crystal	symmetry	case	functional	remark	result
reaction Mo(C6H6)2* → Mo(cyclo[CCHCHCHCHCH])(C6H6)* + H* on Mo(321) precovered with 10.8 O per nm²	-	1.67 nm² cell	harmonic transition-state theory on r2SCAN+rVV10//rev-vdW-DF2	the same calculation in rev-vdW-DF2 missed its lab check on clean surfaces' barriers; any barrier to entering the layer is left out; may be too fast, as any rise to the separated fragments isn't counted	log10 of the probability of reaction per impinging gas molecule at 300 °C, provided the layer does not block it 0.0
coplanar Te_S–V_S defect pair in 2D 2H-WS2 (free-standing monolayer)	-	-	r2SCAN+rVV10	not checked against measurements	association energy for neutral defects (> 0 is attractive) 0.06 eV
germanium at the Σ9 (221)[1-10] symmetric tilt grain boundary in fcc rhodium	-	substituting on the most compressed Rh site, one solute atom per 0.87 nm²	r2SCAN	this method missed its lab check	energy change on moving the solute from a substitutional site in bulk Rh to the segregation site 0.01 eV
amorphous InGaZnO4	-	In atom (neighbours O at 2.07, 2.10, 2.17, 2.17 and 2.18 Å; nearest metal Ga at 3.02 Å; 4.96 Å from the defect) at an O vacancy holding one H (charge 0; as H on metal; the missing O was bonded to 3 In and 1 Zn; nearest metals Zn at 1.8 Å, In at 2.2 Å, In at 2.4 Å, In at 2.4 Å and Ga at 3.7 Å)	HSE06 on r2SCAN geometries	not checked against measurements; a learned potential made the glass; it may ionize in a larger cell; this method's Ga and In couplings were 30 to 70% too small in two measured radicals; the isotropic part lacks core polarization; this form is never the stable one in HSE06	A_iso(¹¹⁵In) 88.0 MHz; smallest-magnitude eigenvalue of the In-115 hyperfine matrix 85.0 MHz; intermediate-magnitude principal value of the ¹¹⁵In hyperfine tensor 85.0 MHz; principal hyperfine parameter A_ii of ¹¹⁵In (largest in magnitude) 95.0 MHz
monoclinic hafnium dioxide	P21/c, #14	Li interstitial neighboring Sc on the Hf site, charge 0, atom: Li with 5 O at 1.85 to 2.09 Å, 1 Sc at 2.36 Å and 1 Hf at 2.63 Å, part of the defect	PBEsol ΔSCF on r2SCAN geometries	such values missed their lab check, which had only other elements	Li 1s core-level binding energy shift relative to substitutional Li on the Hf site in charge state -3 0.80 eV
otherwise Cl-covered Si(001)-2×1	-	reaction B(CH3)3(g) → B(CH3)2* + CH3* (dissociative adsorption) at the two atoms of one dimer (bare Si and bare Si), 2.36 nm² cell	transition-state theory on RPBE//r2SCAN+rVV10	r2SCAN+rVV10 missed its lab check on barriers	log10 reaction rate (s⁻¹ per free site, from the gas, 1 Torr, 400 °C) -6.0; log10 reaction rate (s⁻¹ per free site, from the gas, 1 Torr, 600 °C) -4.3; log10 reaction rate (s⁻¹ per free site, from the gas, 1 Torr, 800 °C) -3.2; log10 reaction rate (s⁻¹ per free site, from the gas, 1 Torr, 1000 °C) -2.5
HfO2:Sc (Pca2₁, 12.5% cation-site substitution, 3.12% of O sites vacant for charge balance)	-	(111) film at +2% biaxial strain, one quasi-random Hf28Sc4O62 cell, uniform polarization reversal with oxygen crossing the cation planes, through Pbcm	r2SCAN	the same calculation in r2SCAN+rVV10 missed its lab check; real films switch at far lower fields	forward intrinsic coercive field (maximum-slope estimate from the switching path) 17.9 MV/cm; backward intrinsic coercive field (maximum-slope estimate from the switching path) 18.3 MV/cm
hydroxyl-covered (0001) facet of hexagonal-phase La2O3 (10.0 OH/nm²)	-	band of the bend of OH bonded to Hf and two La (the 3rd highest in wavenumber of 4 such; one mode per cell) at the reacting site after the step O-HfCl3* + H2O → O-HfCl2(OH)* + HCl (earlier: HfCl4 binds at O-H and loses Cl as HCl), 1.2 nm² cell	r2SCAN+rVV10	not checked against measurements; one of several forms of this termination; the product may have lower forms; less sure, as it couples to atoms that were held	infrared intensity I_⊥ (per cell, field perpendicular to the surface plane) 23 km/mol
transition state for the gas-phase ligand-exchange reaction VCl4 + SiH2I2 → VCl3I + SiH2ClI	-	doublet path	ωB97X-D3(BJ)	-	absolute value of the imaginary frequency 119 cm⁻¹; Hirshfeld charge of the first reactant fragment -0.12 e; net spin population on the first reactant fragment 1.02
inward diffusion of F at the Si-terminated NiSi2(111) surface	-	the most weakly bound atom of an adsorbed layer of 9.8 F atoms/nm² (5 per cell), with the others left on the surface, from its most stable site on the surface to that up to 2.58 Å deep	rev-vdW-DF2	not checked against measurements; metastable, as a structure with another adatom moved lies lower; a lower minimum on the outer side makes the barrier from there higher; the saddle leads to a state with another adatom moved	overall ΔE‡ (no ZPE correction) 2.24 eV; zero-point energy (ZPE) contribution to the activation barrier -0.01 eV; attempt frequency ν_0 (T = 300 °C) 1e+12 s⁻¹
In2O3 in the amorphous state	-	O atom (neighbours In at 2.07 Å (which has 5 O), In at 2.12 Å (6 O), In at 2.20 Å (5 O); 2.66 Å from the defect) at interstitial H (charge -1; as H on metal; nearest metals In at 1.8 Å, In at 2.0 Å, In at 2.9 Å, In at 3.1 Å and In at 3.1 Å)	LAK ΔSCF on r2SCAN geometries	not checked against measurements; a learned potential made the glass; usually not the lowest form at this charge; includes a lasting rearrangement of the glass; without the cell's charged background, about 0.2 eV higher per unit of positive charge	O 1s binding energy relative to the average for oxygen in the defect-free film -0.35 eV
O vacancy close to the o-HfO2(100)/a-Al2O3 heterointerface	-	0.1 Å into the amorphous Al2O3 from interface 2, at a site bonded to 2 Al + 2 Hf	HISS	one site in one model; the same calculation in HSE06 missed its lab check	U_eff (q = 0) 1.30 eV; U_eff (q = -1) 0.09 eV
the aqueous cleavage of the Si-H bond of Si(SiH3)2F-H (a cluster model of silicon) by NH2O⁻	-	3 further explicit waters, etchant at 1 mol/L, associative path	ωB97M-V/SMD//B3LYP-D4	this method missed its lab check	ΔG‡ at 25 °C (maximum rise in G from the reactants or any prior on- or off-path minimum) 77.2 kJ mol⁻¹; common logarithm of the transition-state theory (TST) rate per bond per second in 1 molar etchant at 25 °C -0.7; log_10 of the per-bond second-order Eyring rate constant (M⁻¹ s⁻¹) at 25 °C in the dilute limit 7.4
polar orthorhombic (Pca21) HfO2 with Be on 3.12% of the cation sites and compensating vacancies on 1.56% of the O sites	-	(111) film at +2% biaxial strain, one quasi-random Hf31BeO63 cell, uniform polarization reversal with oxygen crossing the cation planes, through Pbcm	r2SCAN	the same calculation in r2SCAN+rVV10 missed its lab check; real films switch at far lower fields	forward intrinsic coercive field (maximum-slope estimate from the switching path) 20.6 MV/cm; backward intrinsic coercive field (maximum-slope estimate from the switching path) 20.0 MV/cm
protonolysis reaction BBr3(g) + CH3CH2OH(g) → BBr2OCH2CH3(g) + HBr(g)	-	-	transition-state theory with Eckart tunneling on ωB97M-V//ωB97X-D3(BJ)	this method missed its lab check on rates	log10 rate constant (cm3 molecule-1 s-1, 100 °C, high-P limit) -15.1; log10 rate constant (cm3 molecule-1 s-1, 200 °C, high-P limit) -15.1; log10 rate constant (cm3 molecule-1 s-1, 300 °C, high-P limit) -15.0; log10 rate constant (cm3 molecule-1 s-1, 400 °C, high-P limit) -14.9
NH2NH adsorbed on Ir(111) precovered with 7.8 CO per nm²	-	1.03 nm² cell	rev-vdW-DF2	the layer rearranges into a higher form than its reference, and a lower one may exist	net adsorbate charge (Bader partitioning of the electron density) -0.08 e; work function change upon adsorption, ΔΦ -0.59 eV; largest harmonic frequency of the adsorbed species 3343 cm⁻¹
BCl3 on an isolated monolayer of MoSe2	-	coverage 0.66 per nm², intact	r2SCAN+rVV10	-	surface preparation energy (distortion to the adsorption geometry) 0.00 eV; adsorbate contribution to the deformation energy 0.00 eV; ΔE_int of the deformed adsorbate and slab -0.36 eV; non-local dispersion part of the adsorption energy -0.27 eV; ΔZPE of adsorption 0.01 eV; highest adsorbate harmonic frequency 940 cm⁻¹
diffusion of O toward the bulk at the stepped Ru(10-15) surface	-	the most weakly bound atom of an adsorbed layer of 14.8 O atoms/nm² (15 per cell), with the others left on the surface, from its most stable site up to 2.15 Å deep to that 2.15 to 4.3 Å deep	r2SCAN+rVV10 on rescaled rev-vdW-DF2 geometries	not checked against measurements	overall ΔE‡ (no ZPE correction) 2.65 eV
GeH(CH2CH3)3 + Zn(C2H5)2 → Ge(CH2CH3)4 + ZnH(C2H5) (gas-phase ligand exchange)	-	-	ωB97X-D3(BJ)	-	ΔS_r(T = 298 K, P = 1 bar) -19.0 J/(mol K); ΣZPE(products) − ΣZPE(reactants) -2.1 kJ mol⁻¹
the aqueous cleavage of the Si-O bond of SiF3-OSi(OH)3 (a cluster model of SiO2) by H3PO4 with H3O⁺	-	3 further explicit waters, etchant at 1 mol/L, its parts already together, a second alternative to the lowest path found, associative path	ωB97M-V/C-PCM//B3LYP-D4	this method missed its lab check	Gibbs energy of activation at 25 °C taken as the largest increase from the reactants or any preceding minimum 74.7 kJ mol⁻¹
strontium and tungsten co-doped HfO2, monoclinic P21/c polymorph, 3.12% and 3.12% of cation sites respectively	-	stress-free, one quasi-random Hf30SrWO64 cell	HSE06 on r2SCAN+rVV10 geometries	not checked against measurements	theoretical E_gap (counting any defect levels) 3.7 eV
second intermediate in the aqueous cleavage of the Si-N bond of SiF3-NHBH2 (a cluster model of SiBN) by water	-	3 further explicit waters, in pure water, associative path; at this point: adduct	ωB97M-V/SMD//B3LYP-D4	-	Wiberg bond index of the Si–N bond to the leaving group 0.33; IAO partial charge of the central Si 2.03 e; charge of the departing N atom in the intrinsic atomic orbital basis -0.83 e; WBI(Si–O, new bond) 0.77
activated complex through which SiHCl3 oxidatively adds to RhCl(CO) in the gas phase to yield RhH(SiCl3)Cl(CO)	-	triplet path, step 2 of 2	ωB97X-D3(BJ)	-	d(Si–H) for the bond broken by the reaction 3.54 Å; Si-H Mayer bond order (bond broken by the reaction) 0.00; Rh-Si bond distance (bond that forms during the reaction) 2.27 Å; Rh–Si Mayer BO (bond made in the reaction) 1.02; Rh-H bond distance (bond that forms during the reaction) 1.67 Å; Rh–H Mayer BO (bond made in the reaction) 0.80
TaN (tantalum mononitride)	P-62m, #189	Re in solid solution, rich limits set by the pure elements or spontaneous vacancies, ignoring other compounds	RPBE on r2SCAN geometries	not checked against measurements; may not be converged with the cell's size; this route is in doubt	equilibrium activation energy for diffusion by the interstitial mechanism, relative to its most stable site (Ta-rich limit) 8.07 eV; equilibrium activation energy for diffusion by the interstitial mechanism, relative to its most stable site (N-rich limit) 10.04 eV